- non-crystalline Al2O3 with 7.2 surface OH groups per square nanometer, pyridine adsorbed, 1.11 nm² cell: transition-state theory on ωB97M-V//r2SCAN+rVV10 (remark: not checked against measurements; includes a surface proton's move; one patch of a glass that a learned potential made; the slab has a lower form) Arrhenius activation energy of molecular desorption (250 °C) 1.35 eV, log10 of the rate constant of molecular desorption in s⁻¹ (150 °C) 1.0, log10 of the rate constant of molecular desorption in s⁻¹ (250 °C) 4.1, log10 of the rate constant of molecular desorption in s⁻¹ (350 °C) 6.2, log10 of the rate constant of molecular desorption in s⁻¹ (450 °C) 7.6
- non-crystalline SiO2 with 4.1 surface OH groups per square nanometer, thiophene adsorbed, 1.45 nm² cell: transition-state theory on r2SCAN+rVV10 (remark: not checked against measurements; one patch of a glass that a learned potential made; the reference surface relaxed to a lower form; the slab has a lower form) Arrhenius activation energy of molecular desorption (250 °C) 0.57 eV, log10 of the prefactor of molecular desorption in s⁻¹ (250 °C) 15.8, log10 of the rate constant of molecular desorption in s⁻¹ (150 °C) 9.0, log10 of the rate constant of molecular desorption in s⁻¹ (250 °C) 10.3, log10 of the rate constant of molecular desorption in s⁻¹ (350 °C) 11.2, log10 of the rate constant of molecular desorption in s⁻¹ (450 °C) 11.8
- non-crystalline HfO2 with 6.7 surface OH groups per square nanometer, pyrrole adsorbed, 1.19 nm² cell: transition-state theory on optB88-vdW//r2SCAN+rVV10 (remark: not checked against measurements; one patch of a glass that a learned potential made) Arrhenius activation energy of molecular desorption (250 °C) 0.77 eV, log10 of the rate constant of molecular desorption in s⁻¹ (150 °C) 7.4, log10 of the rate constant of molecular desorption in s⁻¹ (250 °C) 9.2, log10 of the rate constant of molecular desorption in s⁻¹ (350 °C) 10.4, log10 of the rate constant of molecular desorption in s⁻¹ (450 °C) 11.2
- amorphous Si3N4 surface with 4.3 NH2 nm⁻² and 4.3 NH nm⁻², iodoethane adsorbed, 1.16 nm² cell: transition-state theory on rev-vdW-DF2//r2SCAN+rVV10 (remark: not checked against measurements; one patch of a glass that a learned potential made; the slab has a lower form) Arrhenius activation energy of molecular desorption (250 °C) 0.42 eV, log10 of the rate constant of molecular desorption in s⁻¹ (150 °C) 11.4, log10 of the rate constant of molecular desorption in s⁻¹ (250 °C) 12.4, log10 of the rate constant of molecular desorption in s⁻¹ (350 °C) 13.0